1. HgIn14Ge6S28 [P-1], (011) surface: DFT (r2SCAN) (remark: may be polar) surface energy 0.21 J/m²
2. CdCaGe2N4 [I-4, tetragonal]: DFT (r2SCAN) density 5.52 g/cm³, energy above competing phases 16 meV/atom
3. YIn2B3O9 [P-3c1, trigonal], V_O^0 center, oxygen chemical potential at its upper limit: DFT (r2SCAN) formation energy 5.93 eV
4. Sc15RbTe16 [P-3m1, trigonal]: r2SCAN+rVV10 density 5.51 g/cm³, energy above competing phases 58 meV/atom, cohesive energy 4.55 eV/atom, states at Fermi level 0.66 per eV per atom
5. (130)-oriented Al3AsS3 surface [Cmc21, orthorhombic]: DFT (r2SCAN) surface energy 0.60 J/m²
6. V4Al2O13 [C2/m, monoclinic]: DFT (r2SCAN) bulk modulus 157 GPa
7. Ru2VY [P4/mmm, tetragonal]: DFT (r2SCAN) (remark: the magnetic order is undecided) magnetic moment 0.06 μB per atom
8. Sn2CoPr [P21/m, monoclinic]: DFT (r2SCAN) formation energy -0.47 eV per atom
9. Al4Si2C5 [C2/c, monoclinic]: DFT (r2SCAN) volume 11.0 Å³ per atom
10. Al2PdHf3 [Fd-3m, cubic]: DFT (r2SCAN) (remark: the magnetic order is undecided) largest atomic moment 0.15 μB, magnetisation 0.11 T, size of the spin polarisation at Fermi level 16 %, lead of parallel spins over the best other order 2 meV per magnetic atom
11. Rb3TlF4 [Pm-3m]: DFT (r2SCAN) volume 22.1 Å³ per atom
12. MnNiMg2O4 [P4/mmm, tetragonal]: r2SCAN+U formation energy -2.30 eV per atom